Calculated properties

| crystal | symmetry | system | functional | remark | result |
|---|---|---|---|---|---|
| S2Se2SnZr | - | 2D sheet, biaxially strained in plane by -1% | PET-MAD-S 1.6 (machine-learned potential) | - | strain energy Es 2.153 meV atom⁻¹; average in-plane stress (tensile positive) -0.853 N/m |
| rhombohedral Cr3FeO6 | R3, No. 146 | -3% (0001) biaxial strain | rigid-ion Morse (force field) | - | strain energy Es 23.01 meV atom⁻¹; mean biaxial stress (tension positive) -13.05 GPa |
| LiCaAlF6 | P-31c | -0.75% biaxial strain in the (0001) plane | PET-OMat-S (machine-learned potential) | - | strain energy Es 0.448 meV atom⁻¹; mean biaxial stress (tension positive) -0.810 GPa |
| monoclinic ordered Al0.625In0.375P0.25As0.25Sb0.5 | Cm, No. 8 | +0.8% (010) biaxial strain | PET-OMAD-S (machine-learned potential) | - | strain energy Es 1.087 meV atom⁻¹; mean biaxial stress (tension positive) 0.831 GPa |
| rhombohedral Ga3In3O12W | R3, No. 146 | -2% (0001) biaxial strain | r2SCAN+rVV10 | - | strain energy Es 6.529 meV atom⁻¹; mean biaxial stress (tension positive) -4.162 GPa |
| MgScAlO4 | R3m | -1.6% uniaxial strain along [11-20] | DFT (PBEsol) | - | strain energy Es 1.849 meV atom⁻¹; σ_uniaxial (tensile > 0) -3.300 GPa |
| rhombohedral ordered Hf0.25Ti0.75N | R-3m, No. 166 | uniaxial strain ∥ [0001]: +1% | PET-MAD-S 1.6 (machine-learned potential) | - | strain energy Es 0.927 meV atom⁻¹; σ_uniaxial (tensile > 0) 2.950 GPa |
| MgZn4O5 | I-4m2 | -4.5% biaxial strain in the (100) plane | SevenNet-0 (machine-learned potential) | - | strain energy Es 30.66 meV atom⁻¹; mean biaxial stress (tension positive) -8.592 GPa |
| orthorhombic InN6Sc4Y | Amm2, No. 38 | +1.2% (001) biaxial strain | DFT (PBEsol) | - | strain energy Es 2.270 meV atom⁻¹; mean biaxial stress (tension positive) 2.326 GPa |
| orthorhombic CoFe4Ni | Amm2, No. 38 | +1.5% shear deformation between [010] and [100] | MACE-MPA-0 (machine-learned potential) | - | strain energy Es 1.072 meV atom⁻¹; shear stress component 1.949 GPa |
| tetragonal HfO8Si2Sn | I-4m2, No. 119 | -2% (110) biaxial strain | DFT (PBEsol) | - | strain energy Es 8.814 meV atom⁻¹; mean biaxial stress (tension positive) -6.672 GPa |
| trigonal C2SiTi | P3m1, No. 156 | -0.8% (0001) biaxial strain | DFT (PBEsol) | - | strain energy Es 1.891 meV atom⁻¹; mean biaxial stress (tension positive) -3.071 GPa |
| rhombohedral ordered AlP0.5As0.5 | R3m, No. 160 | +3% (0001) biaxial strain | GFN1-xTB (tight binding) | - | strain energy Es 16.18 meV atom⁻¹; mean biaxial stress (tension positive) 3.828 GPa |
| Zn3In2S6 | P3m1 | +1.5% uniaxial strain along [1-100] | r2SCAN+D3(BJ) | - | strain energy Es 1.213 meV atom⁻¹; σ_uniaxial (tensile > 0) 1.250 GPa |
| tetragonal CuO2Zn | P-4m2, No. 115 | +3% (001) biaxial strain, out-of-plane dimension fixed | DFT-LDA | doubtful | strain energy Es 19.65 meV atom⁻¹ |
| wurtzite GaN | P63mc, No. 186 | uniaxial strain ∥ [1-100]: -1.2% | PET-OMAD-S (machine-learned potential) | - | strain energy Es 1.476 meV atom⁻¹; σ_uniaxial (tensile > 0) -3.354 GPa |
| In3P2As | I-4m2 | -0.8% biaxial strain in the (100) plane | GFN1-xTB (tight binding) | - | strain energy Es 1.030 meV atom⁻¹; mean biaxial stress (tension positive) -0.772 GPa |
| Te2W | - | 2D sheet, uniaxial ΔL/L0 = -1.6% along the in-plane direction orthogonal to a shortest lattice vector | DFT (PBEsol) | - | strain energy Es 3.037 meV atom⁻¹; uniaxial stress (tension positive) -1.649 N/m |
| rhombohedral CdCl2 | R-3m, No. 166 | +4.5% shear deformation between [1-100] and [0001] | MACE-MPA-0+D3(BJ) (machine-learned potential) | - | strain energy Es 0.667 meV atom⁻¹; shear stress component 0.191 GPa |
| orthorhombic As4In6NP | Pmm2, No. 25 | +2.4% (001) biaxial strain, out-of-plane dimension fixed | DFT (PBEsol) | - | strain energy Es 11.73 meV atom⁻¹; mean biaxial stress (tension positive) 3.041 GPa |
| D022 Al3Ta | I4/mmm, No. 139 | uniaxial strain ∥ [001]: +2% | PET-OMat-S (machine-learned potential) | - | strain energy Es 4.459 meV atom⁻¹; σ_uniaxial (tensile > 0) 4.251 GPa |
| cubic Al6Cd4O12S | I-43m, No. 217 | uniaxially strained by -3% along [111], zero transverse strain | PET-OMat-S+D3(BJ) (machine-learned potential) | - | strain energy Es 6.508 meV atom⁻¹; σ_uniaxial (tensile > 0) -4.561 GPa |
| quartz (O2Si) | P3221, No. 154 | uniaxially strained by +3% along [1-100], zero transverse strain | non-SCC DFTB (tight binding) | - | strain energy Es 2.701 meV atom⁻¹; σ_uniaxial (tensile > 0) 2.445 GPa |
| trigonal Mg2O3Zn | P-3m1, No. 164 | +1% (11-20) biaxial strain, out-of-plane dimension fixed | rigid-ion Morse (force field) | - | strain energy Es 2.388 meV atom⁻¹; mean biaxial stress (tension positive) 3.984 GPa |
| rhombohedral Cl4Cs6O | R-3c, No. 167 | +1% (0001) biaxial strain | DFT (PBE) | - | strain energy Es 0.392 meV atom⁻¹; mean biaxial stress (tension positive) 0.199 GPa |
| trigonal ordered Ga0.5Al0.5N | P3m1, No. 156 | +0.8% (0001) biaxial strain | PET-MAD-S 1.6+D3(BJ) (machine-learned potential) | - | strain energy Es 1.888 meV atom⁻¹; mean biaxial stress (tension positive) 3.450 GPa |
| NaCd | Pmmn | +2.4% uniaxial strain along [100] | MACE-MPA-0 (machine-learned potential) | doubtful: it relaxed to a cell whose proportions differ from the given one's by over 8% | strain energy Es 0.173 meV atom⁻¹; σ_uniaxial (tensile > 0) 0.079 GPa |
| monoclinic GeHf3O8 | C2, No. 5 | +2.25% shear deformation between [001] and [010] | DFT (PBEsol) | - | strain energy Es 0.812 meV atom⁻¹; shear stress component 0.445 GPa |
| tetragonal Co2InNi | I4/mmm, No. 139 | -1.2% (001) biaxial strain | PET-OMat-S (machine-learned potential) | - | strain energy Es 2.109 meV atom⁻¹; mean biaxial stress (tension positive) -2.166 GPa |
| hexagonal AlNiZr | P-62m, No. 189 | -4.5% (0001) biaxial strain | DFT (PBEsol) | doubtful | strain energy Es 9.261 meV atom⁻¹ |
| rhombohedral ordered Sn0.25Si0.25Ge0.5 | R3m, No. 160 | +2% (10-10) biaxial strain | PET-OMAD-S (machine-learned potential) | - | strain energy Es 6.701 meV atom⁻¹; mean biaxial stress (tension positive) 2.150 GPa |
| TiO2(B) | C2/m | +2.4% uniaxial strain along [001] | GFN1-xTB (tight binding) | - | strain energy Es 3.426 meV atom⁻¹; σ_uniaxial (tensile > 0) 4.186 GPa |